Calculated properties

| formula | symmetry | case | functional | result | measured |
|---|---|---|---|---|---|
| BiIn2SbS6 | Pmn21 | - | r2SCAN+rVV10 | volume 23.8 Å³/atom | - |
| CrN₇Ni₂Th₄ | Immm | (015) surface plane | r2SCAN+rVV10 | surface energy 2.03 J/m2 | - |
| AlFe₃Zr₂ | P6₃/mmc | - | r²SCAN | formation energy -0.31 eV/atom | - |
| K4Li3Tl2Ga3F18 | P-3m1 | (11-20) surface | r²SCAN | ionization energy 7.40 eV | - |
| NiO₂Sr | Pnma | - | r²SCAN | shear modulus 32 GPa; Young's modulus 80 GPa | - |
| Rb3Zr2I7 | C2/c | - | r2SCAN+rVV10 | shear modulus 9 GPa; Young's modulus 23 GPa | - |
| FeMn₄V₅ | R3̄m | (101̄7) surface plane | r²SCAN | surface energy 2.44 J/m2 | - |
| Sc₅Te₆ | C2/m | - | r2SCAN+rVV10 | bulk modulus 56 GPa | - |
| Br₂Cl₂Cs₂Mg | I4/mmm | - | r²SCAN | formation energy -2.12 eV/atom | - |
| AlBaLaO₆Sn | F4̄3m | - | a calculation of effective masses (r2SCAN on HSE06's structure, without spin-orbit coupling) | density-of-states mass of the electrons 47.67 mₑ; density-of-states mass of the holes 6.24 mₑ; mean hole mass 1.78 mₑ; electrons' least distance to the next band, among the states near their edge 0.00 eV; distance from the electrons' edge to the other spin's 0.00 eV; electrons' distance to the next band at their edge 0.14 eV | - |
| AlGa₇O₁₂ | R3̄ | - | r2SCAN+rVV10 | shear modulus 111 GPa; Young's modulus 289 GPa | - |
| O₃Pb₂ | R3̄ | - | r²SCAN | net magnetic moment 0.00 μB/atom | - |
| CsCuSe₃Sn | C2/c | - | r2SCAN+rVV10 | mean surface energy of the equilibrium shape 0.31 J/m²; share of the equilibrium shape on its main form of face 37 %; flatness of the equilibrium shape 1.66; elongation of the equilibrium shape 1.01; sphericity of the equilibrium shape 0.87; formation energy of a 5 nm particle -0.655 eV per atom | - |
| AlC₃Ta₄ | P6₃/mmc | - | r²SCAN | bulk modulus 249 GPa | bulk modulus 261 GPa (high-pressure X-ray diffraction) |
| GdKO₁₆Sn₁₂Sr₂ | P3 | - | r²SCAN | formation energy -1.78 eV/atom | - |
| MoO₂ | I4₁/a | - | r²SCAN | formation energy -2.11 eV/atom | MoO2 (P21/c): formation enthalpy -588.2 kJ/mol |
| B₂O₆PbZn | P2₁/c | - | r2SCAN+rVV10 | volume 10.1 Å³/atom | - |
| As₃₁In₃₁MnS | R3m | - | r2SCAN+rVV10 | formation energy -0.37 eV/atom | - |
| GaNaSi₂Te₆ | I4/mcm | - | PBEsol | net magnetic moment 0.00 μB/atom | - |
| Co₃Zn₄ | P3̄m1 | - | r²SCAN | density 8.34 g/cm³; energy above competing phases 95 meV/atom; cohesive energy 2.84 eV/atom; states at Fermi level 0.37 per eV per atom | - |
| N₂Re₅Ru | Pmm2 | - | r²SCAN | density 18.22 g/cm³; energy above competing phases 23 meV/atom; cohesive energy 6.77 eV/atom; states at Fermi level 0.43 per eV per atom | - |
| SrMgO2 | Pnma | - | HSE06 | calculated band gap 5.25 eV | - |
| Ca₃N₂ | P1̄ | - | r²SCAN | bulk modulus 70 GPa | - |
| O₁₀S₂SnSr₆Zr₂ | P1̄ | - | HSE06 | calculated band gap 3.88 eV | - |